formula; symmetry; system; method; remark; result
RaAl2Te4; I422; -; DFT-r2SCAN; -; "unit-cell edge length a 8.850 Å; unit-cell parameter c 6.729 Å"
rutile-type silica; -; iridium incorporated on the silicon sublattice (Ir(Si)), on 1 of 16 sublattice sites; DFT-HSE06; -; "unit-cell edge length a 4.202 Å; unit-cell parameter c 2.696 Å; mean distance between the dopant and its 6 nearest neighbours 1.931 Å; relative change in mean atomic volume 2.360 %"
manganese selenide; No. 166; antimony incorporated on the selenium sublattice (Sb(Se)) (site 1 of 2), on 1 of 12 sublattice sites; DFT-PBEsol; not the ground state; "unit-cell edge length a 3.742 Å; unit-cell parameter c 26.42 Å; mean distance between the dopant and its 6 nearest neighbours 2.716 Å; relative change in mean atomic volume 1.282 %"
Rb2MnBr4; I4/mmm; -; DFT-r2SCAN; -; "unit-cell edge length a 5.331 Å; unit-cell parameter c 16.98 Å"
Ca₂Ag; -; film with its surfaces parallel to the (101̄0) planes, with a thickness of about 7 Å; DFT-PBEsol; -; "unit-cell edge length a 4.576 Å; lattice parameter b 8.164 Å; mean NN distance 3.023 Å; separation of the outermost nuclei along the surface normal 5.565 Å"
beta-silicon nitride; -; niobium incorporated on the silicon sublattice (Nb(Si)), doped with 8.33% niobium; DFT-r2SCAN; -; "unit-cell edge length a 7.646 Å; unit-cell parameter c 2.960 Å; mean distance between the dopant and its 4 nearest neighbours 1.966 Å; relative change in mean atomic volume 3.891 %"
Cu₂SnTe₃; No. 8; silicon incorporated on the tin sublattice (Si(Sn)), on 1 of 5 sublattice sites; DFT-r2SCAN; -; "unit-cell edge length a 7.437 Å; lattice parameter b 12.89 Å; unit-cell parameter c 4.338 Å; mean distance between the dopant and its 4 nearest neighbours 2.590 Å; relative change in mean atomic volume -1.930 %"
CaAlSi; No. 109; germanium incorporated on the silicon sublattice (Ge(Si)), on 1 of 10 sublattice sites; DFT-r2SCAN; -; "unit-cell edge length a 4.244 Å; unit-cell parameter c 14.68 Å; mean distance between the dopant and its 3 nearest neighbours 2.471 Å; relative change in mean atomic volume 0.232 %"
GaAl4N5; Cm; -; DFT-HSE06; -; "unit-cell edge length a 10.30 Å; lattice parameter b 3.107 Å; unit-cell parameter c 7.606 Å"
Sc₄TiN₄; No. 87; lanthanum incorporated on the scandium sublattice (La(Sc)), on 1 of 16 sublattice sites; DFT-r2SCAN; -; "unit-cell edge length a 7.069 Å; unit-cell parameter c 4.573 Å; mean distance between the dopant and its 5 nearest neighbours 2.439 Å; relative change in mean atomic volume 3.190 %"
akimotoite (magnesium metasilicate); -; gold incorporated on the silicon sublattice (Au(Si)), doped with 12.5% gold; DFT-HSE06; -; "unit-cell edge length a 4.805 Å; unit-cell parameter c 13.62 Å; mean distance between the dopant and its 6 nearest neighbours 2.035 Å; relative change in mean atomic volume 3.812 %"
BaIr₂PdGa₄; No. 166; -; DFT-r2SCAN; -; "unit-cell edge length a 4.269 Å; unit-cell parameter c 28.89 Å"
ordered Sn₀.₅Si₁.₅GeC; No. 156; indium incorporated on the silicon sublattice (In(Si)) (next to 3 C and 1 Ge), on 1 of 12 sublattice sites; DFT-r2SCAN; -; "unit-cell edge length a 3.625 Å; unit-cell parameter c 12.16 Å; mean distance between the dopant and its 4 nearest neighbours 2.422 Å; relative change in mean atomic volume 1.748 %"
Li₂PdTeO₆; No. 146; -; DFT-r2SCAN; -; "unit-cell edge length a 5.124 Å; unit-cell parameter c 14.27 Å"
NbMo₇; No. 166; -; DFT-r2SCAN; -; "unit-cell edge length a 8.952 Å; unit-cell parameter c 10.98 Å"
NiAgAl₃; No. 156; -; DFT-r2SCAN; -; "unit-cell edge length a 4.176 Å; unit-cell parameter c 5.101 Å"
Mg2SiO4; P-3m1; Cr substituting for Si, 1 in 6; DFT-r2SCAN; -; "unit-cell edge length a 5.944 Å; unit-cell parameter c 4.812 Å; mean distance between the dopant and its 4 nearest neighbours 1.777 Å; relative change in mean atomic volume 0.909 %"
ordered HfSn₀.₅Ge₀.₅O₄; No. 12; -; DFT-r2SCAN; -; "unit-cell edge length a 9.386 Å; lattice parameter b 6.247 Å; unit-cell parameter c 4.736 Å"
ordered Ga₀.₆₂₅Al₀.₃₇₅Se₀.₈₇₅S₀.₁₂₅; No. 156; -; r2SCAN+D3(BJ); -; "unit-cell edge length a 3.728 Å; unit-cell parameter c 32.25 Å"
Hf₃Te₂; No. 139; titanium incorporated on the hafnium sublattice (Ti(Hf)) (10-fold site), doped with 16.7% titanium; r2SCAN+D3(BJ); -; "unit-cell edge length a 3.665 Å; unit-cell parameter c 18.00 Å; mean distance between the dopant and its 10 nearest neighbours 3.049 Å; relative change in mean atomic volume -2.067 %"
Ba₂V₃O₉; No. 4; niobium incorporated on the vanadium sublattice (Nb(V)) (site 3 of 3), on 1 of 6 sublattice sites; DFT-HSE06; -; "unit-cell edge length a 8.523 Å; lattice parameter b 5.974 Å; unit-cell parameter c 9.385 Å; mean nearest-neighbor distance dNN of the dopant site 1.901 Å; relative change in mean atomic volume 2.698 %"
UCu2Si2; I4/mmm; Sr substituting for U, 1 in 5; DFT-PBEsol; -; "unit-cell edge length a 3.956 Å; unit-cell parameter c 9.837 Å; mean distance between the dopant and its 16 nearest neighbours 3.108 Å; relative change in mean atomic volume 1.911 %"
TiAuAl; I4mm; -; DFT-r2SCAN; -; "unit-cell edge length a 2.943 Å; unit-cell parameter c 11.20 Å"
NbW₅Mo₂; No. 139; -; DFT-r2SCAN; -; "unit-cell edge length a 6.355 Å; unit-cell parameter c 6.357 Å"